According to r2SCAN + T-matrix and Boltzmann transport, Na(Ga) in zinc-blende AsGa (F-43m) (1×10²⁰ cm⁻³ of defects in the -2 charge state, neglecting phonon-carrier scattering) (remark: this method missed its lab check on dopants that give free carriers; the defect's scattering is probably a little low) has a mean phonon-defect scattering rate (0.5 THz) of 0.20 ns⁻¹, a mean phonon-defect scattering rate (1 THz) of 6.2 ns⁻¹, a mean phonon-defect scattering rate (1.5 THz) of 220 ns⁻¹, a mean phonon-defect scattering rate (2 THz) of 110 ns⁻¹, a mean phonon-defect scattering rate (3 THz) of 62 ns⁻¹ and a mean phonon-defect scattering rate (4 THz) of 18 ns⁻¹.

At the r2SCAN+rVV10 level, r-TiO2 (rutile phase) ((101)-oriented film, 50% of the strain needed to match SnO2, P1 symmetry) (remark: not checked against measurements; its symmetry isn't settled) shows a strain energy relative to the stress-free cell of 33.2 meV per formula unit, a mean in-plane stress (positive if tensile) of 7.1 GPa, a strain imposed on the film's plane through the basal lattice constant (positive if tensile) of 1.78 % and a strain imposed on the film's plane through lattice constant c (positive if tensile) of 4.24 %.

At the scalar-relativistic LDA level, an isolated neutral Be–Ca atom pair (lowest state found, classical two-body scattering using the repulsive portion of V(R), COM collision energy) (remark: not checked against measurements) shows a momentum-transfer cross section (at 100 eV) of 1.91 Å², a momentum-transfer cross section (at 300 eV) of 0.914 Å², a momentum-transfer cross section (at 1000 eV) of 0.352 Å² and a momentum-transfer cross section (at 3000 eV) of 0.127 Å².

At the LAK + Boltzmann transport with a constant mean free path level, Ga3Pd7 (C2/m) (relaxed using the r2SCAN functional, b the shortest axis and a the longest) (remark: not checked against measurements) shows a transverse orbital magnetoresistance Δρ/ρ (averaged over three axes, with field times mean free path at 100 T nm) of 2.3 %, a transverse orbital magnetoresistance Δρ/ρ (averaged over three axes, with field times mean free path at 1000 T nm) of 54 %, a longitudinal orbital magnetoresistance Δρ/ρ (averaged over three axes, with field times mean free path at 100 T nm) of 1.2 % and a longitudinal orbital magnetoresistance Δρ/ρ (averaged over three axes, with field times mean free path at 1000 T nm) of 28 %.